DFT results

Task: estimate the r2SCAN result for cubic Rh [Fm3̄m, No. 225] (under a constant hydrostatic pressure of 4 GPa, in tension along [100], other stresses relaxed, stress and strain counted from the hydrostatic state) (remark: run without spin, though a magnetic state lies lower at the highest stress; past the first instability in r2SCAN).
Answer: H(ε = 27.5%) − H(ε = 0) in tension 605.9 meV per atom, H(ε = 30%) − H(ε = 0) in tension 679.3 meV per atom, H(ε = 32.5%) − H(ε = 0) in tension 752.5 meV per atom, H(ε = 35%) − H(ε = 0) in tension 824.9 meV per atom and H(ε = 37.5%) − H(ε = 0) in tension 896.2 meV per atom

Task: estimate the r2SCAN result for cubic Al [Fm3̄m, No. 225] (under a constant hydrostatic pressure of 4 GPa, in tension along [111], other stresses relaxed, stress and strain counted from the hydrostatic state) (remark: past the first instability in r2SCAN).
Answer: H(ε = 32.5%) − H(ε = 0) in tension 357.9 meV per atom

Task: estimate the r2SCAN result for cubic RuAl intermetallic [Pm3̄m, No. 221] (under a constant hydrostatic pressure of 8 GPa, in tension along [111], other stresses relaxed, stress and strain counted from the hydrostatic state) (remark: run without spin, though a magnetic state lies lower at the highest stress).
Answer: H(ε = 1%) − H(ε = 0) in tension 1.4 meV per atom, H(ε = 2.5%) − H(ε = 0) in tension 8.5 meV per atom, H(ε = 5%) − H(ε = 0) in tension 31.5 meV per atom, H(ε = 7.5%) − H(ε = 0) in tension 65.5 meV per atom, H(ε = 10%) − H(ε = 0) in tension 107.6 meV per atom and H(ε = 12.5%) − H(ε = 0) in tension 155.1 meV per atom

Q: What does r2SCAN give for hexagonal tantalum nitride (TaN) [P6̄m2, No. 187] (WC-type structure, under a constant hydrostatic tension of 2 GPa, in shear on (0001) along [1-100], other stresses relaxed, stress and strain counted from the hydrostatic state)?
A: The enthalpy per atom relative to the unsheared state at a shear strain of 15.8% is 180.2 meV per atom, the enthalpy per atom relative to the unsheared state at a shear strain of 17.5% is 211.7 meV per atom and the enthalpy per atom relative to the unsheared state at a shear strain of 21% is 271.4 meV per atom.

Task: estimate the r2SCAN result for W [Im-3m] (under a constant hydrostatic tension of 2 GPa, in tension along [111], other stresses relaxed, stress and strain counted from the hydrostatic state).
Answer: H(ε = 1%) − H(ε = 0) in tension 1.9 meV per atom, H(ε = 2.5%) − H(ε = 0) in tension 11.4 meV per atom, H(ε = 5%) − H(ε = 0) in tension 41.2 meV per atom, H(ε = 7.5%) − H(ε = 0) in tension 85.9 meV per atom, H(ε = 10%) − H(ε = 0) in tension 141.4 meV per atom and H(ε = 12.5%) − H(ε = 0) in tension 205.0 meV per atom

Task: estimate the r2SCAN result for tetragonal molybdenum silicide (MoSi₂) [I4/mmm, No. 139] (C11b structure, under a constant hydrostatic pressure of 8 GPa, in shear on (110) along [1-11], other stresses relaxed, stress and strain counted from the hydrostatic state).
Answer: enthalpy per atom relative to the unsheared state at a shear strain of 21% 325.1 meV per atom, enthalpy per atom relative to the unsheared state at a shear strain of 24.5% 419.5 meV per atom, enthalpy per atom relative to the unsheared state at a shear strain of 28% 514.9 meV per atom and enthalpy per atom relative to the unsheared state at a shear strain of 31.5% 604.9 meV per atom

Task: estimate the r2SCAN result for cubic NiAl intermetallic [Pm3̄m, No. 221] (under a constant hydrostatic pressure of 8 GPa, in tension along [100], other stresses relaxed, stress and strain counted from the hydrostatic state) (remark: past the first instability in r2SCAN).
Answer: H(ε = 55%) − H(ε = 0) in tension 743.9 meV per atom, H(ε = 57.5%) − H(ε = 0) in tension 814.7 meV per atom, H(ε = 60%) − H(ε = 0) in tension 886.4 meV per atom, H(ε = 62.5%) − H(ε = 0) in tension 958.5 meV per atom, H(ε = 65%) − H(ε = 0) in tension 1030.7 meV per atom and H(ε = 67.5%) − H(ε = 0) in tension 1102.0 meV per atom

Task: estimate the r2SCAN result for cubic cobalt silicide (CoSi₂) [Fm3̄m, No. 225] (fluorite-type structure, under a constant hydrostatic pressure of 8 GPa, in shear on (001) along [110], other stresses relaxed, stress and strain counted from the hydrostatic state) (remark: past the first instability in r2SCAN).
Answer: enthalpy per atom relative to the unsheared state at a shear strain of 28% 264.9 meV per atom, enthalpy per atom relative to the unsheared state at a shear strain of 31.5% 339.2 meV per atom, enthalpy per atom relative to the unsheared state at a shear strain of 35% 420.8 meV per atom, enthalpy per atom relative to the unsheared state at a shear strain of 38.5% 505.1 meV per atom and enthalpy per atom relative to the unsheared state at a shear strain of 42% 586.4 meV per atom

Task: estimate the r2SCAN result for GaN [P63mc] (wurtzite structure, under a constant hydrostatic tension of 2 GPa, in shear on (0001) along [1-100], other stresses relaxed, stress and strain counted from the hydrostatic state).
Answer: enthalpy per atom relative to the unsheared state at a shear strain of 21% 143.1 meV per atom, enthalpy per atom relative to the unsheared state at a shear strain of 24.5% 190.1 meV per atom, enthalpy per atom relative to the unsheared state at a shear strain of 28% 240.9 meV per atom, enthalpy per atom relative to the unsheared state at a shear strain of 31.5% 294.4 meV per atom, enthalpy per atom relative to the unsheared state at a shear strain of 33.4% 324.3 meV per atom and enthalpy per atom relative to the unsheared state at a shear strain of 35% 348.5 meV per atom

Task: estimate the r2SCAN result for cubic Si [Fd3̄m, No. 227] (under a constant hydrostatic pressure of 8 GPa, in tension along [100], other stresses relaxed, stress and strain counted from the hydrostatic state).
Answer: H(ε = 1%) − H(ε = 0) in tension 0.8 meV per atom, H(ε = 2.5%) − H(ε = 0) in tension 5.3 meV per atom, H(ε = 5%) − H(ε = 0) in tension 21.3 meV per atom, H(ε = 7.5%) − H(ε = 0) in tension 48.5 meV per atom, H(ε = 10%) − H(ε = 0) in tension 86.8 meV per atom and H(ε = 12.5%) − H(ε = 0) in tension 136.3 meV per atom

Task: estimate the r2SCAN result for cubic C [Fd3̄m, No. 227] (under a constant hydrostatic pressure of 8 GPa, in tension along [100], other stresses relaxed, stress and strain counted from the hydrostatic state).
Answer: H(ε = 15%) − H(ε = 0) in tension 391.8 meV per atom, H(ε = 17.5%) − H(ε = 0) in tension 522.1 meV per atom, H(ε = 20%) − H(ε = 0) in tension 666.9 meV per atom, H(ε = 22.5%) − H(ε = 0) in tension 825.0 meV per atom, H(ε = 25%) − H(ε = 0) in tension 994.8 meV per atom and H(ε = 27.5%) − H(ε = 0) in tension 1174.8 meV per atom

Task: estimate the r2SCAN result for cubic indium phosphide (InP) [F4̄3m, No. 216] (under a constant hydrostatic pressure of 4 GPa, in tension along [111], other stresses relaxed, stress and strain counted from the hydrostatic state).
Answer: H(ε = 15%) − H(ε = 0) in tension 188.7 meV per atom